{"compound": "Ag-Au-Cu compound Ag2AuCu5", "space_group": "Cmmm", "method": "r2SCAN", "DOS within ~0.4 eV of E_F [states/eV per atom]": 0.281, "maximum phonon frequency at Γ (simulation cell) [cm-1]": 212.1, "enthalpy of mixing ΔH_mix from the Cmmm end members Au3Cu5 and Ag3Cu5 [meV per atom]": -0.231}
{"compound": "Au-Ag-Zn compound Au3AgZn2", "space_group": "P4/mmm", "method": "r2SCAN", "remark": "without LO-TO splitting", "highest-frequency Γ mode without LO–TO splitting [cm-1]": 169}
{"compound": "Cu-Al compound Cu2Al", "space_group": "Cmcm", "method": "PBEsol", "intrinsic resistivity at 300 K [μΩ-cm]": 4.7}
{"compound": "Rb4K4Se3S", "space_group": "Pm", "method": "HSE06", "enthalpy of formation [eV per atom]": -1.16}
{"compound": "ScHfCuZn", "space_group": "P4mm", "method": "r2SCAN", "enthalpy of formation [eV per atom]": -0.24}
{"compound": "CaAgCuSi2", "space_group": "I-4m2", "system": "at 1.5 GPa", "method": "HSE06", "minimum optical phonon frequency ω_min at the Γ point (imaginary modes negative) [cm-1]": 109.5}
{"compound": "Y4Si3GeO14", "space_group": "Pm", "method": "r2SCAN", "crystallographic density D_x [g/cm^3]": 4.252, "average nearest-neighbour interatomic distance [angstrom]": 1.747, "lattice constant a [angstrom]": 5.075, "length of lattice vector b [angstrom]": 8.105, "unit cell dimension c [angstrom]": 7.397, "conventional unit-cell parameter β [degrees]": 109.1}
{"compound": "GeIBr2", "space_group": "C2/m", "system": "pressurized to 4 GPa", "method": "r2SCAN+D3(BJ)", "cell volume per atom [A^3/atom]": 30.2}
{"compound": "Cs4Cu4Te3Se", "space_group": "Cm", "system": "uniaxially strained by -1.5% along [100]", "method": "r2SCAN", "cell volume per atom [A^3/atom]": 40.8}
{"compound": "Al3BN2P2", "space_group": "P-4m2", "method": "LDA", "cell volume per atom [A^3/atom]": 12.6}
{"compound": "ScCo2Ag", "space_group": "P4/mmm", "method": "HSE12s", "DOS within ~0.2 eV of E_F [states/eV per atom]": 0.451, "spin polarization around the Fermi energy [%]": -18.65, "maximum local spin moment [μ_B]": 1.869}
{"compound": "nickel tin germanide (NiSnGe)", "space_group": "F-43m", "method": "optPBE-vdW", "C44 [GPa]": 17.42, "intraband plasma frequency ω_p (isotropic average) [eV]": 6.140, "product of resistivity and electron mean free path, averaged over directions [10⁻¹⁶ Ω m²]": 10.86, "Poisson's ratio ν_H in the Hill approximation": 0.377, "longitudinal wave velocity of the polycrystalline aggregate [km/s]": 3.965, "transverse wave speed c_T in a polycrystalline solid [km/s]": 1.759}